Computed values

Within r²SCAN, tetragonal CdZnGe2P4 [I-4] (temperature: 300, carriers: holes, doping: 19) is found to have an AMSET peak σS² along the most favorable axis divided by σS² along the least favorable axis at equal p-type doping and 300 K of 1.0, a hole deformation potential of 1.6 eV, an electronic dielectric constant supplied to AMSET of 10.8, a static relative permittivity supplied to AMSET of 12.8 and an effective polar-mode energy E_po of 42 meV.